At the RPBE//rev-vdW-DF2 level, Rh(100) with adsorbed RhCl(PF3) (remark: the same calculation in rev-vdW-DF2 missed its lab check) shows a formation energy referenced to solid Rh and gas-phase HCl, HF, PH3 and H2 of -2.40 eV.
At the RPBE on r2SCAN geometries level, a neutral silicon vacancy (V_Si) in NbSi2 (niobium disilicide) (space group P6222, hexagonal) (chemical-potential range limited by precipitation of the pure elements or by vacancies forming spontaneously, without other compounds as competing phases) (remark: not checked against measurements) shows a formation energy in the Nb-rich limit of 1.50 eV and a formation energy in the Si-rich limit of 2.29 eV.